Computed values

antipolar orthorhombic (Pbca) Hf0.5Zr0.5O2 with Al on 12.5% of the cation sites, Si on 6.25% of the cation sites and compensating vacancies on 3.12% of the O sites, stress-free, one quasi-random Hf13Zr13Al4Si2O62 cell by r2SCAN (remark: not checked against measurements; the polar phase is strongly distorted) → energy difference from the polar Pca2_1 phase, E − E(Pca2_1) -14.0 meV per formula unit
antipolar orthorhombic (Pbca) Hf0.5Zr0.5O2 with Ce on 25% of the cation sites, stress-free, one quasi-random Hf12Zr12Ce8O64 cell by r2SCAN+rVV10 (remark: not checked against measurements) → energy difference from the polar Pca2_1 phase, E − E(Pca2_1) -0.9 meV per formula unit
tetragonal (P42/nmc) Hf0.5Zr0.5O2 with Al on 12.5% of the cation sites and Ta on 12.5% of the cation sites, stress-free, one quasi-random Hf12Zr12Al4Ta4O64 cell by r2SCAN (remark: the same calculation in r2SCAN+rVV10 missed its lab check; the tetragonal cell is distorted, and is tetragonal only on average) → energy difference from the polar Pca2_1 phase, E − E(Pca2_1) -7.7 meV per formula unit
antipolar orthorhombic (Pbca) HfO2 with Yb on 18.8% of the cation sites and compensating vacancies on 4.69% of the O sites, stress-free, one quasi-random Hf26Yb6O61 cell by r2SCAN+rVV10 (remark: not checked against measurements; the polar phase is strongly distorted; a more distorted form of the stress-free polar phase is lower; the antipolar phase is strongly distorted) → energy difference from the polar Pca2_1 phase, E − E(Pca2_1) -31.1 meV per formula unit
non-polar orthorhombic (Pbcn) HfO2 with Bi on 12.5% of the cation sites and compensating vacancies on 3.12% of the O sites, stress-free, one quasi-random Hf28Bi4O62 cell by LDA (remark: not checked against measurements) → energy difference from the polar Pca2_1 phase, E − E(Pca2_1) 78.4 meV per formula unit
tetragonal (P42/nmc) ZrO2 with Gd on 12.5% of the cation sites and Ta on 12.5% of the cation sites, stress-free, one quasi-random Zr24Gd4Ta4O64 cell by r2SCAN+rVV10 (remark: this method missed its lab check) → energy difference from the polar Pca2_1 phase, E − E(Pca2_1) -20.3 meV per formula unit
monoclinic (P21/c) HfO2 with Cd on 3.12% of the cation sites and compensating vacancies on 1.56% of the O sites, stress-free, one quasi-random Hf31CdO63 cell by r2SCAN+rVV10 (remark: not checked against measurements) → energy difference from the polar Pca2_1 phase, E − E(Pca2_1) -42.4 meV per formula unit
monoclinic (P21/c) HfO2 with Gd on 3.12% of the cation sites and Nb on 3.12% of the cation sites, stress-free, one quasi-random Hf30GdNbO64 cell by HSE06 on r2SCAN+rVV10 geometries (remark: not checked against measurements) → energy difference from the polar Pca2_1 phase, E − E(Pca2_1) -63.4 meV per formula unit